Calculated properties

When the removal of one surface atom as SiBr4(g) on initially unpassivated silicon (111), 2×2 adatom model with rest atoms, after adsorbing 3.9 bromine atoms per nm² (1.53 nm² surface cell) is calculated with r2SCAN+rVV10 (remark: not checked against measurements; an upper bound), the removal energy (at the easiest site found, with any ligands taken from the surface) is 5.33 eV.
When the conversion of adsorbed cyclo[CH(SiI₃)CHCHCHCH] into adsorbed Cp (cyclopentadienyl) and adsorbed SiI₃ on Si-terminated ZrSi₂(021) (axes c < a < b) is calculated with RPBE//rev-vdW-DF2, the activation barrier from the adsorbed reactant is 1.17 eV and the energy of the transition state relative to the gas-phase reactant is 1.21 eV.
When AlP (F-43m) with S on 3.12% of the P sites (7.6×10²⁰ cm⁻³) (periodic array of neutral dopants, at the undoped r2SCAN lattice) is calculated with r²SCAN (remark: not checked against measurements), the mean linear lattice strain if the cell were freed is -0.102 %, the linear lattice strain per dopant density is -1.34 Å³ and the theoretical change in the band gap from the dopants' lattice strain alone is -0.005 eV.
We ran r2SCAN on HSE06 geometries on the aluminum–yttrium complex (Al_Zr–Y_Zr) in HZO (Pc) (polar orthorhombic phase, Hf and Zr in alternate (001) planes, charge -1, spin 1/2, about C1 symmetry, nucleus: Al with 6 O at 1.91 to 2.01 Å, part of the defect, 1.91 Å from the atom with the most spin) (remark: this charge is never the stable one; the isotropic part lacks core polarization) and found that its isotropic ²⁷Al hyperfine coupling a is -26.8 MHz and its axial ²⁷Al hyperfine coupling b (A∥ = a + 2b) is 0.80 MHz.
When a ruthenium interstitial (Ruᵢ) in sapphire (alumina) (charge +1, spin 1/2, about Ci symmetry, nucleus: O with 4 Al at 1.86 to 2.06 Å and 1 Ru at 2.23 Å, 2.23 Å from the atom with the most spin, mean of 2 alike) is calculated with PBEsol on HSE06 geometries, the isotropic ¹⁷O hyperfine coupling a is -107 MHz, the axial ¹⁷O hyperfine coupling b (A∥ = a + 2b) is -17.6 MHz and the net spin on the atom (in its Voronoi cell) is 0.114 electrons.
We ran r²SCAN on boron-site erbium in Al₇BN₈ (No. 8) (alloy with an ordered atomic arrangement) (remark: this charge state isn't settled) and found that its distance from the Er atom to its nearest neighbour, N (charge -2) is 2.15 Å and its displacement of the Er atom from the lattice site (charge -2) is 0.16 Å.
When an In atom (with a share of the trapped electrons; neighbours O at 2.11, 2.16, 2.36, 2.38 and 2.50 Å; nearest metal In at 2.90 Å; 2.1 Å from the defect) at an O vacancy (charge 0; the missing O was bonded to 3 In; nearest metals In at 1.7 Å, In at 2.1 Å, In at 2.5 Å, In at 3.1 Å and In at 3.1 Å) in a-In–Ga–Zn–O with cation ratio In:Ga:Zn = 4:1:1 is calculated with r2SCAN ΔSCF (remark: not checked against measurements; a learned potential made the glass; it may ionize in a larger cell), the core-level In 3d binding-energy shift (relative to its element's mean in the defect-free film) is -0.23 eV.
When the silicon–vacancy complex (Si_Ga–V_In) in monoclinic IGZO (P2/m) (cations ordered, In site, first shell of 6 O with mean distance 2.19 Å, m_tot = 2 μB at q = +2 and 1 μB at q = +1) is calculated with r²SCAN (remark: the same atoms are lower as another defect; this method missed its lab check), the transition level above valence band (+2/+1) is 0.13 eV and the transition level below conduction band (+2/+1) is 1.66 eV.
We ran r²SCAN on hexagonal palladium silicide (P-62m) (structure type Fe₂P, shear plane (11-20), shear direction [0001], other σij = 0) and found that its strain normal to the plane (at 1.4% shear strain) is 0.0 %, its strain normal to the plane (at 3.5% shear strain) is 0.2 %, its strain normal to the plane (at 7% shear strain) is 0.8 %, its strain normal to the plane (at 8.8% shear strain) is 1.8 %, its strain normal to the plane (at 10.5% shear strain) is 2.9 % and its strain normal to the plane (at 12.2% shear strain) is 3.9 %.
We ran PBEsol on HSE06 geometries on an O vacancy with added H (charge +3; 0.9 Å into the amorphous In3GaZn2O8 from the interface; nearest its centre are H at 0.0 Å, O at 1.0 Å and O at 1.6 Å) in a stack of amorphous Al2O3 on amorphous In3GaZn2O8 (remark: atoms' shifts narrowly missed their lab check; one small model of the interface; includes a wider rearrangement of the stack; atoms move off their sites; the passivant doesn't stay bonded at the defect) and found that its initial-state Al 2p binding-energy shift caused by the defect (one atom 3.2 Å from the defect's centre, the higher in value of 2 sorts there) is 0.51 eV, its initial-state O 1s binding-energy shift caused by the defect (one atom 3.3 Å from the defect's centre) is 2.01 eV and its initial-state O 1s binding-energy shift caused by the defect (mean over 2 atoms 3.4 Å from the defect's centre) is 0.72 eV.
When the arsenic–boron complex (As_N–B_Ga) in gallium nitride (charge +1, spin 1/2, about Cs symmetry, nucleus: N with 1 B at 1.57 Å and 3 Ga at 2.01 to 2.06 Å, 2.87 Å from the atom with the most spin, mean of 3 alike) is calculated with r2SCAN on HSE06 geometries, the quadrupole coupling eQVzz/h of ¹⁴N is -0.91 MHz and the net spin on the atom (in its Voronoi cell) is 0.088 electrons.
When molybdenum at the germanium position (Mo_Ge) in triclinic Ge₄SeS₃ (P-1) (ordered alloy, site 2i, nearest neighbors S ×3, mean distance 2.44 Å, μ set to pure-element values) is calculated with r2SCAN+rVV10 with HSE06 band edges (remark: not checked against measurements), the formation energy with Fermi level in mid gap is 0.85 eV and the most stable charge with Fermi level in mid gap is 0.00 e.
When an O atom (bonded to 1 Ga and 3 Zn; 3.98 Å from the defect) at interstitial H (charge -1; as a hydroxyl; nearest metals Zn at 2.2 Å, Zn at 2.4 Å, Zn at 2.4 Å, Zn at 2.4 Å and Zn at 2.7 Å) in amorphous Ga-Zn oxide (Ga:Zn = 1:2) is calculated with HSE06 on r2SCAN geometries (remark: such values missed their lab check; a learned potential made the glass; metals trap two of the electrons, and in HSE06 such forms are almost never as stable as charge +1; includes a lasting rearrangement of the glass), the quadrupole coupling C_Q of ¹⁷O is -3.26 MHz.
When the 18 In atoms in amorphous In-Ga-Zn oxide (In:Ga:Zn = 1:1:2) (defect-free, quenched sample 7) is calculated with LAK on r2SCAN geometries (remark: such values missed their lab check, which had only other elements; a learned potential made the glass), the mean size of the quadrupole coupling C_Q of ¹¹⁵In (over all) is 202 MHz, the mean size of the quadrupole coupling C_Q of ¹¹⁵In (over the 6 bonded to 5 O) is 209 MHz and the mean size of the quadrupole coupling C_Q of ¹¹⁵In (over the 11 bonded to 6 O) is 197 MHz.
When the reaction Al(CH3)3* → Al(CH3)2* + CH3* on Al-terminated Al3Ta(110) precovered with 15.1 F per nm² (1.4 nm² cell) is calculated with harmonic transition-state theory on RPBE//rev-vdW-DF2 (remark: the layer has a lower arrangement that the search missed; the surface itself rearranges; counts from the reactant's rearranged layer; the top may be too high, as its layer is in a higher form than the reactant's; the search may have missed a lower arrangement of the layer; may include a further rebuilding of the surface; the path may rise further; any barrier to entering the layer is left out; only an estimate, as no saddle converged; may be too fast, as any rise to the separated fragments isn't counted), the log10 of the reaction probability per collision from the gas (300 °C, if the layer doesn't block it) is -9.1.
We ran PBEsol on HSE06 geometries on the germanium–lithium complex (Ge_Si–Liᵢ) in alpha-quartz silica (charge 0, spin 1/2, about C1 symmetry, nucleus: Si with 4 O at 1.61 to 1.63 Å, 3.3 Å from the atom with the most spin) (remark: this charge is never the stable one) and found that its net spin on the atom (in its Voronoi cell) is 0.003 electrons.
When CH₃CH₂CHC on Ir(100) is calculated with optB88-vdW//rev-vdW-DF2 (remark: the same calculation in rev-vdW-DF2 missed its lab check), the formation energy (against CH4(g) and H2(g)) is 2.33 eV.
We ran DD-r2SCAN on the germanium–phosphorus complex (Ge_Si–P_Si) in beta-silicon nitride (P6₃/m) (M_tot = 0 μ_B at q = +1, M_tot = 1 μ_B at q = 0) (remark: one charge is never the lowest (negative U)) and found that its mass-weighted displacement ΔQ between the charge states (+1/0) is 2.48 amu^½ Å and its largest displacement of an atom between the charge states (+1/0) is 0.23 Å.
We ran r2SCAN+rVV10 on the etch step (*Ge)(*GeH)2GeBr + HBr(g) → (*GeH)2GeBr2 + *GeH (HBr breaking the Ge-Ge back bond) on H-Ge(110) surface with each top Ge atom singly terminated (1.36 nm² surface cell) (remark: its k-points omit Γ, so the gap may be too wide) and found that its highest occupied level of the slab (before the step, relative to vacuum) is -5.20 eV and its lowest unoccupied level of the slab (before the step, relative to vacuum) is -3.09 eV.
When the sulfur–titanium complex (S_O–Ti_Hf) in monoclinic hafnium oxide (P2₁/c) (most stable configuration of each charge state) is calculated with HSE (remark: the supercell may bias an open shell's anisotropy; not checked against measurements), the change in formation energy at a hydrostatic volume change of -1.5% (charge -1, Fermi level at the valence band top) is 128 meV, the change in formation energy at a hydrostatic volume change of +1.5% (charge -1, Fermi level at the valence band top) is -135 meV, the change in formation energy at -2% biaxial strain in the (001) plane (charge -1, Fermi level at the valence band top) is 439 meV, the change in formation energy at +2% biaxial strain in the (001) plane (charge -1, Fermi level at the valence band top) is -413 meV, the change in formation energy at -1% strain under uniaxial stress along [100] (charge -1, Fermi level at the valence band top) is 55 meV and the change in formation energy at +1% strain under uniaxial stress along [100] (charge -1, Fermi level at the valence band top) is -58 meV.
We ran r2SCAN ΔSCF on HSE06 geometries on an O atom (bonded to 2 Si at 1.64 Å with an angle of 123°; 2.6 Å from the defect's centre; 1.7 Å into the amorphous SiO2 from the interface at the C face (000-1) of 4H-SiC) at an O vacancy (charge 0; 4.3 Å into the amorphous SiO2 from the interface at the C face (000-1) of 4H-SiC) in a stack of SiO2 on the polar faces of 4H-SiC (remark: atoms' shifts narrowly missed their lab check; one small model of the interface) and found that its core-level O 1s binding-energy shift (relative to the same atom without the defect) is 0.14 eV.
When Ba on Ga's site in α-Ga2O3 (R-3c) is calculated with DD-RSH-CAM (remark: this charge state isn't settled), the distance from the Ba atom to its nearest neighbour, O (charge +2) is 2.35 Å, the displacement of the Ba atom from the lattice site (charge +2) is 0.67 Å, the distance from the Ba atom to its nearest neighbour, O (charge +1) is 2.29 Å, the displacement of the Ba atom from the lattice site (charge +1) is 0.53 Å, the distance from the Ba atom to its nearest neighbour, O (charge 0) is 2.28 Å and the displacement of the Ba atom from the lattice site (charge 0) is 0.56 Å.
When P on Al's site in wurtzite AlN (P63mc) (net spin 1 μB at charge -1 and 0 μB at charge -2) is calculated with DD-r2SCAN (remark: one charge is never the lowest (negative U)), the transition level above valence band (-1/-2) is 5.07 eV and the transition level below conduction band (-1/-2) is 1.57 eV.
We ran r²SCAN on decohesion between adjacent (100) planes in cubic indium phosphide (F-43m) (cleavage between adjacent P and In planes spaced 1.48 Å apart) and found that its traction (at a rigid opening of 0.15 Å) is 7.84 GPa, its traction (at a rigid opening of 0.3 Å) is 14.3 GPa, its traction (at a rigid opening of 0.45 Å) is 19.0 GPa, its traction (at a rigid opening of 0.6 Å) is 22.2 GPa, its traction (at a rigid opening of 0.8 Å) is 23.9 GPa and its traction (at a rigid opening of 0.84 Å) is 24.1 GPa.
We ran r2SCAN on r2SCAN+rVV10 geometries on a C atom (bonded to 2 H, N and C; one of 4 alike) of intact adsorbed Hf(NEtMe)4 on hydroxylated monoclinic ZrO2(-111), with 4.5 bridging OH per nm² (coverage 0.75 per nm²) (remark: at best metastable, as a reacted form is lower; a bond of the surface opens) and found that its Bader charge of C (ground state) is 0.34 e, its Bader charge of C (with the core hole, counting its charge) is -0.77 e, its adsorbate's gain of Bader electrons with the core hole (which overstates the charge transfer) is 0.16 and its range of the initial-state C 1s shifts over the like atoms (highest less lowest) is 0.45 eV.
When cobalt at the titanium position (Co_Ti) in anatase titanium dioxide (I4₁/amd) (charge 0, spin 1/2, about C2v symmetry, nucleus: Co with 6 O at 1.77 to 1.92 Å, part of the defect and with the most spin) is calculated with PBEsol on HSE06 geometries (remark: not checked against measurements; a lower, rearranged state exists), the quadrupole coupling eQVzz/h of ⁵⁹Co is -118 MHz.
When a Ti atom (in Cl2Ti; bonded to 2 Cl, and to 4 O of the surface) of the adsorbed product of the step TiCl3* → TiCl2* + Cl* (earlier: TiCl4 dissociates at its bond to Cl) on bare wurtzite ZnO(10-10) surface (at a coverage of 0.75/nm²) is calculated with r2SCAN on r2SCAN+rVV10 geometries (remark: the product may have lower forms; less sure, as electrons probably drifted into a level that the hole pulls down), the Bader charge of Ti (with the core hole, counting its charge) is 1.96 e and the adsorbate's gain of Bader electrons with the core hole (which overstates the charge transfer) is 1.02.
We ran BEEF-vdW on rev-vdW-DF2 geometries on an ordered monolayer of the phosphonic acid C6H7O3P (R-PO(OH)2 → RPO3H* + ½ H2, R = phenyl) on clean copper (110) surface (coverage 3.72 molecules nm⁻², 1 per surface cell) (remark: not checked against measurements) and found that its work function of the uncoated surface is 4.66 eV.
When one N2 molecule in amorphous LaAlO3 (at one cell's lowest site, centred 1.9 Å from the nearest atom of the undisturbed glass, closest contact N to O 2.63 Å, at rest) is calculated with r2SCAN+rVV10 (remark: a learned potential made the glass; bonds of the glass change), the Bader charge of the molecule is -0.09 e, the bond length in the molecule is 1.112 Å, the largest displacement of an atom of the glass is 1.73 Å, the strain energy of the glass is 0.84 eV and the strain energy that stays once the gas is removed is 0.73 eV.
We ran r2SCAN-D4/SMD//B3LYP-D4 on hydrolytic cleavage of the indium–phosphorus bond of the InP model compound In(OH)₂(H₂O)-PH₂ by H₃O⁺ in aqueous acid (1 M etchant, no further explicit water, hydrolysis) (remark: this method missed its lab check; in ωB97M-V/SMD it lies below a neighboring minimum, so is no barrier from that side; includes the metal's uptake of water; the metal may hold too few waters; with so few waters the separated reactants lie too high, so the etchant seems too reactive) and found that its Gibbs energy of the second transition state relative to the separated reactants (In-P breaks, 25 °C) is -23.7 kJ/mol.
We ran r²SCAN on Li on Zn's site next to interstitial H in zinc-blende ZnSe (F-43m) (charge 0, C3v symmetry, local vibrational mode: the highest of 3, mainly a stretch of Se-H) (remark: the cell may be too small) and found that its isotope shift of the harmonic wavenumber (D in place of the defect's H) is -689.4 cm-1 and its harmonic H/D wavenumber ratio (D in place of the defect's H) is 1.405.
When the reaction CNH2* → CNH* + H* on Al-terminated D023-ZrAl3(110) is calculated with RPBE//rev-vdW-DF2 (remark: not checked against measurements), the reaction energy (each species adsorbed separately) is 0.42 eV.